Simulation summary

Formula & Functional & Peak thermoelectric power factor for hole doping [μW/(cm K²)] \\
\hline
gallium phosphide & a model fitted to full electron-phonon transport (PBEsol, on bands fitted to HSE06's, with spin-orbit coupling) & 25 \\